Calculated properties

* triclinic SnPbGeCSi8 (P1, triclinic): SevenNet-l3i5 (machine-learned potential) transverse speed of sound in a polycrystal 2.485 km/s, elastic Debye temperature 300.2 K
* cubic ScZrW4 (F-43m, cubic), -0.75% biaxial strain in the (111) plane: PET-OMAD-S (machine-learned potential) (remark: without LO-TO splitting) highest zone-center phonon frequency 267 cm⁻¹
* tetragonal Y3Au2Zn (P4/mmm, tetragonal): HSE volume 23 Å³ per atom
* Nb6C2ON3 (Cm): SevenNet-l3i5 (machine-learned potential) lowest optical phonon at the zone centre (negative if imaginary) 126.6 cm⁻¹
* CdZn2Ga (P4/mmm): r²SCAN+SOC calculated band gap 0.0 eV
* trigonal LiNbO3: G0W0+BSE binding energy of the lowest direct exciton 0.715 eV, energy of the lowest bright exciton 5.090 eV, refractive index at 589 nm with excitons 2.292 [lab value: refractive index 2.2 (average index)]
* monoclinic LaN2 (C2/c, monoclinic): GGA-PBEsol lowest optical phonon at the zone centre (negative if imaginary) 107.2 cm⁻¹, electron-phonon coupling constant λ 0.412, electrons' mean free path at 300 K 5.838 nm
* trigonal Be3CdZn2Se6 (P3m1, trigonal): PET-OMat-S (machine-learned potential) bulk modulus 60 GPa
* rhombohedral SrLaBiS (R3m, rhombohedral): GGA-PBEsol (remark: without LO-TO splitting) highest zone-center phonon frequency 179 cm⁻¹
* orthorhombic ordered Mo0.5W1.5N (Pmm2, orthorhombic): r²SCAN density of states within about 0.4 eV of the Fermi level 0.342 states/eV per atom, highest zone-centre vibration of the computed cell 582.3 cm⁻¹, energy of mixing from Mo2N and W2N in the Pmmn structure 3.993 meV/atom
* tetragonal Cu2InGaS4 (I-4, tetragonal): GGA-PBEsol lowest optical phonon at the zone centre (negative if imaginary) 66.74 cm⁻¹, mean electronic relative permittivity 6.595, long-wavelength refractive index (mean over directions) 2.568, birefringence (extraordinary less ordinary index) -0.040
* Mg2Sn4S5Se (Pmm2): MACE-MPA-0 (machine-learned potential) volume 23 Å³ per atom